DFT results

Al_5/m-HfO2(-111) with 2.3 terminal OH/nm² and 2.3 bridging OH/nm², unreacted with the surface by r2SCAN+rVV10 (remark: this method missed its lab check) -> energy of the heaped or upright form less the flat-lying form -1.04 eV
2-atom manganese nucleus on the clean GaAs(110) surface, unreacted with the surface by r2SCAN+rVV10 (remark: this method missed its lab check; an atom lies within the surface; the heaped form may be barely stable, or a saddle) -> energy of the heaped or upright form less the flat-lying form -0.19 eV
2-atom platinum nucleus on the clean NiAl(110) surface, unreacted with the surface by r2SCAN+rVV10 (remark: this method missed its lab check) -> energy of the heaped or upright form less the flat-lying form 3.19 eV
adsorbed Mn cluster of size n = 5 on Al(111), unreacted with the surface by DFT (PBEsol) (remark: the same calculation in r2SCAN+rVV10 missed its lab check; rests on an intact structure that is metastable against reacting with the surface) -> energy of the heaped or upright form less the flat-lying form 0.22 eV
adsorbed Fe2 cluster on the basal plane of monolayer 1T-HfS2, unreacted with the surface by DFT (PBEsol) (remark: the same calculation in r2SCAN+rVV10 missed its lab check; rests on an intact structure that is metastable against reacting with the surface) -> energy of the heaped or upright form less the flat-lying form 1.49 eV
adsorbed Au3 cluster on the basal plane of monolayer 1T-PtSe2, unreacted with the surface by DFT (PBEsol) (remark: the same calculation in r2SCAN+rVV10 missed its lab check) -> energy of the heaped or upright form less the flat-lying form -0.59 eV
Re 3-mer on Si(111) with a complete CH3 termination of one CH3 on every top Si atom, unreacted with the surface by r2SCAN+rVV10 (remark: this method missed its lab check; rests on an intact structure that is metastable against reacting with the surface; the flat form may be barely stable, or a saddle) -> energy of the heaped or upright form less the flat-lying form -0.48 eV
Pd_4/(2×1)-O/W(110) (θ_O = 0.5 ML, O at 3-fold hollow sites), unreacted with the surface by RPBE (remark: the same calculation in r2SCAN+rVV10 missed its lab check; a larger cell may hold a lower, longer shape; rests on an intact structure that is metastable against reacting with the surface) -> energy of the heaped or upright form less the flat-lying form 1.13 eV
a 4-atom Mn cluster on bare RuO2(110), unreacted with the surface by r2SCAN+rVV10 (remark: this method missed its lab check; rests on an intact structure that is metastable against reacting with the surface; the slab's magnetism may be an artefact) -> energy of the heaped or upright form less the flat-lying form 1.82 eV
adsorbed Fe cluster of size n = 6 on Rh(111), unreacted with the surface by r2SCAN+rVV10 (remark: this method missed its lab check; the slab's magnetism may be an artefact) -> energy of the heaped or upright form less the flat-lying form 0.75 eV
Pt_6 cluster on 1L-MoSe2, unreacted with the surface by rev-vdW-DF2 (remark: the same calculation in r2SCAN+rVV10 missed its lab check) -> energy of the heaped or upright form less the flat-lying form -1.01 eV
a 3-atom Pt cluster on bare rutile TiO2(110), unreacted with the surface by DFT (PBEsol) (remark: the same calculation in r2SCAN+rVV10 missed its lab check; depends on the slab's thickness) -> energy of the heaped or upright form less the flat-lying form -0.13 eV
4-atom antimony nucleus on the clean MgO(100) surface, unreacted with the surface by HSE06+D3(BJ)//r2SCAN+rVV10 (remark: the same calculation in r2SCAN+rVV10 missed its lab check) -> energy of the heaped or upright form less the flat-lying form -0.99 eV
Mn_5 supported on the 0.25 ML (2×2) phase of hcp-bound O on Ru(0001), unreacted with the surface by r2SCAN+rVV10 (remark: this method missed its lab check; a larger cell may hold a lower, longer shape; rests on an intact structure that is metastable against reacting with the surface; the slab's magnetism may be an artefact) -> energy of the heaped or upright form less the flat-lying form 1.09 eV
Nb_3 on bare Ge(100)-p(2×2) featuring buckled surface dimers, no passivation, unreacted with the surface by DFT (PBEsol) (remark: the same calculation in r2SCAN+rVV10 missed its lab check; may include a change of the surface itself; an atom lies within the surface; the program warned about an electronic state; the flat form isn't level) -> energy of the heaped or upright form less the flat-lying form 0.06 eV
4-atom niobium nucleus on the clean RuAl(110) surface, unreacted with the surface by RPBE (remark: the same calculation in r2SCAN+rVV10 missed its lab check) -> energy of the heaped or upright form less the flat-lying form 1.76 eV
2-atom magnesium nucleus on the clean InP(110) surface, unreacted with the surface by HSE06+D3(BJ)//r2SCAN+rVV10 (remark: the same calculation in r2SCAN+rVV10 missed its lab check; the flat form isn't level) -> energy of the heaped or upright form less the flat-lying form 0.77 eV
a 5-atom Sn cluster on monolayer 1T-SnS2, unreacted with the surface by r2SCAN+rVV10 (remark: this method missed its lab check) -> energy of the heaped or upright form less the flat-lying form 0.08 eV
a 6-atom Nb cluster on graphene, unreacted with the surface by DFT (PBEsol) (remark: the same calculation in r2SCAN+rVV10 missed its lab check) -> energy of the heaped or upright form less the flat-lying form -2.37 eV
Co_n (n = 2) on an α-cristobalite SiO2(101) slab carrying 4.9 surface NH2 groups/nm², unreacted with the surface by rev-vdW-DF2 (remark: the same calculation in r2SCAN+rVV10 missed its lab check; may include a change of the surface itself; rests on an intact structure that is metastable against reacting with the surface; the surface is metastable, as it has a lower form) -> energy of the heaped or upright form less the flat-lying form -0.38 eV
a 4-atom Sb cluster on Ir(111), unreacted with the surface by r2SCAN+rVV10 (remark: this method missed its lab check) -> energy of the heaped or upright form less the flat-lying form 3.33 eV
Sb_4 cluster on uncovered β-Si3N4(0001), unreacted with the surface by r2SCAN+rVV10 (remark: this method missed its lab check; the surface is metastable, as it has a lower form; the flat form isn't level) -> energy of the heaped or upright form less the flat-lying form -1.82 eV
4-atom indium nucleus on the clean TiC(100) surface, unreacted with the surface by DFT (PBEsol) (remark: the same calculation in r2SCAN+rVV10 missed its lab check) -> energy of the heaped or upright form less the flat-lying form 0.78 eV
Mo_6 cluster on the clean m-WO3(001) surface, unreacted with the surface by r2SCAN+rVV10 (remark: this method missed its lab check; may include a change of the surface itself; an atom lies within the surface; the flat form isn't level) -> energy of the heaped or upright form less the flat-lying form -1.40 eV
Ru_2 cluster on 1L-MoTe2, unreacted with the surface by HSE06+D3(BJ)//r2SCAN+rVV10 (remark: the same calculation in r2SCAN+rVV10 missed its lab check; rests on an intact structure that is metastable against reacting with the surface; the flat form isn't level) -> energy of the heaped or upright form less the flat-lying form 0.68 eV
4-atom antimony nucleus on the clean TaC(100) surface, unreacted with the surface by DFT (PBEsol) (remark: the same calculation in r2SCAN+rVV10 missed its lab check) -> energy of the heaped or upright form less the flat-lying form 0.75 eV
adsorbed Zn cluster of size n = 6 on Mo(110), unreacted with the surface by r2SCAN+rVV10 (remark: this method missed its lab check) -> energy of the heaped or upright form less the flat-lying form 1.01 eV
Mn_6 cluster on TiN(111) with O at 100% of the next-layer N sites, unreacted with the surface by DFT (PBEsol) (remark: the same calculation in r2SCAN+rVV10 missed its lab check; a larger cell may hold a lower, longer shape; an idealized termination) -> energy of the heaped or upright form less the flat-lying form -0.28 eV
6-atom rhenium nucleus on the clean GaN(10-10) surface, unreacted with the surface by HSE06+D3(BJ)//r2SCAN+rVV10 (remark: the same calculation in r2SCAN+rVV10 missed its lab check; a larger cell may hold a lower, longer shape; rests on an intact structure that is metastable against reacting with the surface; the flat form isn't level) -> energy of the heaped or upright form less the flat-lying form 0.93 eV
adsorbed 4-atom Rh cluster on the clean hexagonal La2O3 (0001) facet, unreacted with the surface by r2SCAN+rVV10 (remark: this method missed its lab check) -> energy of the heaped or upright form less the flat-lying form -0.17 eV
cluster of 5 Re atoms on the clean Ta termination of θ-TaN(0001), unreacted with the surface by RPBE (remark: the same calculation in r2SCAN+rVV10 missed its lab check; a larger cell may hold a lower, longer shape) -> energy of the heaped or upright form less the flat-lying form 1.50 eV
adsorbed Zn cluster of size n = 5 on Ta(110), unreacted with the surface by RPBE (remark: the same calculation in r2SCAN+rVV10 missed its lab check) -> energy of the heaped or upright form less the flat-lying form 0.42 eV